DFT results

r2SCAN+rVV10 run on Ag4Sn7Se16 (space group R-3m, no. 166) finished: B0 = 38 GPa
r²SCAN run on Cd3Si2I6F8(10-13) (space group P-3, no. 147) finished: surface energy = 0.06 J/m^2
r²SCAN run on La2Pd3Ga7 (space group P-6m2, no. 187) finished: calculated bandgap = 0.00 eV
r²SCAN run on Lu15TaW7TcO48 (space group P1, no. 1) finished: E_hull (compound itself excluded from the hull) = 18 meV atom⁻¹